Computed values

Within LAK on r2SCAN geometries, Zn2SnO4 (P4122) with W on 6.25% of the Sn sites (7.7×10²⁰ cm⁻³) (periodic array of neutral dopants, at the undoped r2SCAN lattice, no spin-orbit coupling) (remark: the same calculation in HSE06 missed its lab check; dopant states pin the Fermi level, so the carrier count is an estimate) is found to have a rise of the absorption edge (undoped host with as many electrons in rigid bands) of 0.827 eV, an optical effective mass (undoped host with as many electrons in rigid bands) of 0.381 m_e and a unscreened plasma energy (undoped host with as many electrons in rigid bands) of 1.49 eV.

C replacing Si in beta-Si3N4 (P6_3/m, #176) (μ_tot(q = -1) = 1 μB, μ_tot(q = -2) = 0 μB) was studied in r2SCAN (remark: one charge is never the lowest (negative U); this method missed its lab check), where its transition level above valence band (-1/-2) equals 3.63 eV and its transition level below conduction band (-1/-2) equals 1.36 eV.

Within RPBE//rev-vdW-DF2, the reaction Ti(CH3)2Cp2* + H* → Ti(CH3)2(Cp)* + CpH* on Si/Ti-terminated Ti5Si3(0001) (remark: the program warned about an electronic state; a much lower path may exist; only an estimate, as no saddle converged) is found to have an activation barrier from the separately adsorbed reactants of 2.33 eV.

An O atom (bonded to 2 In and 1 Ga; to 2 In and 2 Ga without the defect; 2.57 Å from the defect) at interstitial H (charge -1; as a hydroxyl; nearest metals Ga at 2.4 Å, In at 2.7 Å, Ga at 2.8 Å, Ga at 3.0 Å and Ga at 3.0 Å) in amorphous multicomponent oxide with In, Ga and Zn cations in a mole ratio of 3:2:1 was studied in r2SCAN (remark: such values missed their lab check; a learned potential made the glass; metals trap two of the electrons, and in HSE06 such forms are almost never as stable as charge +1), where its quadrupole coupling C_Q of ¹⁷O equals 3.16 MHz and its field-gradient asymmetry η equals 0.86.

an interstitial Nb solute atom in hydrogenated amorphous silicon carbonitride SiCN:H (39% H) (net charge +3, mean of per-cell minimum-energy sites) was studied in r2SCAN (remark: this method missed its lab check; the glass is a bond-switching model), where its distance from Nb to its nearest atom equals 1.93 Å.

Within transition-state theory on r2SCAN+rVV10, a single Zr atom adsorbed at a close-packed step of Cu(100) (remark: this method missed its lab check on barriers; the adatom is metastable, as it's lower once it enters or rearranges the surface) is found to have a rate per path of descending the step by a hop (25 °C) of 2.8e-08 s⁻¹, a rate per path of descending the step by a hop (100 °C) of 0.00031 s⁻¹, a rate per path of descending the step by a hop (250 °C) of 13 s⁻¹ and a rate per path of descending the step by a hop (400 °C) of 4600 s⁻¹.

Na₁ on bare anatase TiO2(101) was studied in transition-state theory on rev-vdW-DF2 with r2SCAN+rVV10's prefactor (remark: the same calculation in r2SCAN+rVV10 missed its lab check on barriers), where its rate per path of hopping in the second easiest direction (25 °C) equals 0.0018 s⁻¹, its rate per path of hopping in the second easiest direction (100 °C) equals 2.5 s⁻¹, its rate per path of hopping in the second easiest direction (250 °C) equals 9700 s⁻¹ and its rate per path of hopping in the second easiest direction (400 °C) equals 940000 s⁻¹.

Within r2SCAN, a Zn atom (bonded to 5 O; 2.72 Å from the defect) at an O vacancy holding one H (charge -1; as H on metal; the missing O was bonded to 2 In and 1 Zn; nearest metals In at 1.8 Å, In at 1.9 Å, Zn at 2.2 Å, Ga at 2.8 Å and Ga at 3.0 Å) in non-crystalline InGaZnO4 (remark: such values missed their lab check; a learned potential made the glass; the structure isn't a minimum in HSE06; it may ionize in a larger cell; metals trap two of the electrons, and in HSE06 such forms are almost never as stable as charge +1) is found to have a quadrupole coupling C_Q of ⁶⁷Zn of 11.9 MHz and a field-gradient asymmetry η of 0.87.

Fe on N's site in ZrN (Fm-3m) was studied in r2SCAN, where its Bader charge of Fe equals -1.87 e, its magnetic moment of Fe equals 0 μB, its relaxation volume equals 10.4 Å³ and its shortest Fe-Zr distance equals 2.35 Å.

An O atom (bonded to 4 Zn; 3.53 Å from the defect) at an O vacancy holding one H (charge -1; as H on metal; the missing O was bonded to 1 Ga and 2 Zn; nearest metals Ga at 1.6 Å, Zn at 1.7 Å, Zn at 2.3 Å, Zn at 3.1 Å and Zn at 3.2 Å) in amorphous In-Ga-Zn oxide (In:Ga:Zn = 1:1:4) was studied in HSE06 on r2SCAN geometries (remark: such values missed their lab check; a learned potential made the glass; metals trap two of the electrons, and in HSE06 such forms are almost never as stable as charge +1), where its quadrupole coupling C_Q of ¹⁷O equals 0.71 MHz.

Within r2SCAN+rVV10, silicon-doped tetragonal-phase Hf0.75Zr0.25O2 (P42/nmc), doping level 3.12% of cation sites (zero stress, one Hf23Zr8SiO64 special quasirandom structure (SQS)) (remark: the tetragonal cell is distorted, and is tetragonal only on average) is found to have an effective coordination number of O of 3.1 and a mean bond length of O of 2.101 Å.

Within TASK, Zn on Si's site near the interface of pseudomorphic Si0.75Ge0.25 on Si(001) (d = 2.0 Å into Si from interface 1, 4 bonded Si neighbours) (remark: one site in one model; a charge may be bound only by the small cell; the same calculation in HSE06 missed its lab check) is found to have an effective correlation energy U (charge 0) of 0.22 eV.